DFT results

formula  symmetry  functional  remark  result
hexagonal MoTe2 (0001) with a SrCaSn (100) overlayer  -  r2SCAN+rVV10  -  work of interfacial separation 0.542 J m-2; d_min (film–substrate) 3.23 Å; interface dipole barrier -1.81 eV
P63/mmc Tm(10-10) on P4/nmm PrSF(001)  -  r2SCAN+rVV10  -  d_min (film–substrate) 2.52 Å; interface dipole barrier -0.950 eV
luzonite-type Ga0.75Al0.25As  -  r²SCAN  -  crystal density 4.88 g/cm³; decomposition energy ΔEd (compound minus competing phases) 3 meV/atom; cohesive energy per atom 3.44 eV per atom
trigonal SiO2 (01-11) with a CuAl2 (110) overlayer  -  r2SCAN+rVV10  -  d_min (film–substrate) 1.88 Å; interface dipole barrier 0.163 eV
NaBr (110) with an Y3TaO7 (100) overlayer  -  r2SCAN+rVV10  -  work of interfacial separation 0.900 J m-2; d_min (film–substrate) 2.18 Å; interface dipole barrier -1.71 eV
rhombohedral MoS2 (0001) with a ScAl3C3 (10-10) overlayer  -  r2SCAN+rVV10  -  work of interfacial separation 0.499 J m-2; d_min (film–substrate) 2.47 Å; interface dipole barrier -0.670 eV
AlSiCN  P3m1  r²SCAN  -  formation energy from the elements -0.46 eV per atom
Sr2PdO3 (001) with an Au (110) overlayer  -  r2SCAN+rVV10  -  d_min (film–substrate) 2.30 Å; interface dipole barrier 2.43 eV
SiO2 (101) (P41212) with a hexagonal La (0001) overlayer  -  r2SCAN+rVV10  -  d_min (film–substrate) 2.42 Å; interface dipole barrier -2.46 eV
P63mc CdSe(11-20) on Ia-3 In2O3(100)  -  r2SCAN+rVV10 with HSE06 band edges  -  VBM of the film relative to the substrate 2.13 eV; CBM of the film relative to the substrate 0.988 eV
Fm-3m RbH(100) on R3m MoS2(0001)  -  r2SCAN+rVV10 with HSE06 band edges  -  VBM of the film relative to the substrate 0.710 eV; CBM of the film relative to the substrate 3.20 eV
Fm-3m CoSi2(110) on C2/c BiVO4(010), fit 3  -  r2SCAN+rVV10 with HSE06 band edges  this method failed a lab check: a barrier's change between two metals on one substrate  Ec − EF at the interface 0.330 eV; EF − Ev at the interface 2.81 eV
Cu2GeSe3 (010)/Si (100) stack, fit 2  -  r2SCAN+rVV10 with HSE06 band edges  -  VBM of the film relative to the substrate 0.160 eV; CBM of the film relative to the substrate -0.473 eV
LaAl0.5Y0.5O3/Ba0.5Ca0.5Zr0.25Hf0.75O3 interface, (001) orientation, at the in-plane lattice constant of SrZr0.75Sn0.25O3  -  a dielectric-dependent hybrid+SOC  this method failed a lab check: barrier for electrons  CBM of the second layer relative to the first layer -1.27 eV
Sn3Co2Fe  Pmma  r²SCAN  -  shear modulus of elasticity 53 GPa; Young's modulus (Y) 135 GPa
P63/mmc Cr2AlC(0001) on P41212 SiO2(101)  -  r2SCAN+rVV10 with HSE06 band edges  this method failed a lab check: a barrier's change between two metals on one substrate  Ec − EF at the interface 2.78 eV; EF − Ev at the interface 4.77 eV
Ge (110) with a KTbS2 (10-14) overlayer  -  r2SCAN+rVV10  -  work of interfacial separation 0.586 J m-2; d_min (film–substrate) 2.45 Å; interface dipole barrier -1.43 eV
WS2 (0001) with a LiO (0001) overlayer  -  r2SCAN+rVV10  -  work of interfacial separation 0.395 J m-2; d_min (film–substrate) 2.81 Å; interface dipole barrier -0.861 eV
film of Ta (110) on RbLaS2 (0001)  -  r2SCAN+rVV10 with HSE06 band edges  this method failed a lab check: a barrier's change between two metals on one substrate  Ec − EF at the interface 3.08 eV; EF − Ev at the interface 0.344 eV
Na2Se (111) with a cubic ZrO2 (111) overlayer  -  r2SCAN+rVV10  -  work of interfacial separation 0.309 J m-2; d_min (film–substrate) 2.45 Å; interface dipole barrier 0.347 eV
InSb (110) with a CdZnTe2 (100) [zincblende (110)] overlayer  -  r2SCAN+rVV10  -  work of interfacial separation 0.935 J m-2; d_min (film–substrate) 2.62 Å; interface dipole barrier 0.182 eV
amorphous Al0.8La0.2O1.5 on GaN  -  r2SCAN with hybrid band edges  a learned potential made the glass; this method failed a lab check: barrier for electrons  conduction-edge offset (insulator relative to the semiconductor) 2.34 eV
BN/Sb2Te3 heterobilayer  -  r2SCAN+rVV10 with HSE06 band edges  -  CBM of the top layer relative to the bottom layer 3.41 eV
cubic BN (100) with a SrBi2Ta2O9 (100) overlayer  -  r2SCAN+rVV10  -  work of interfacial separation 3.72 J m-2; d_min (film–substrate) 1.43 Å; interface dipole barrier -2.23 eV